Computed values

ScLu2Li3Te6 in #162
functional: MACE-MPA-0 (machine-learned potential)
formation energy per atom: -1.26 eV/atom

Hf3B4 in Immm
functional: GGA-PBEsol
formation energy per atom: -0.91 eV/atom

Hf3NbN4 in Pmmm
functional: r²SCAN
formation energy per atom: -1.71 eV/atom

V2ZrS3Se3 in #156
functional: r²SCAN+D3(BJ)
formation energy per atom: -1.19 eV/atom

CaSc2O4 in P21/m
functional: LDA
remark: doubtful: it includes the strain energy of another functional's geometry
formation energy per atom: -3.74 eV/atom

Si3C in #166
functional: PET-OMat-S (machine-learned potential)
formation energy per atom: 0.27 eV/atom

Au2B in #58
functional: SCAN+rVV10
formation energy per atom: 0.43 eV/atom

W2NaCs3O8 in #164
functional: r²SCAN
formation energy per atom: -2.36 eV/atom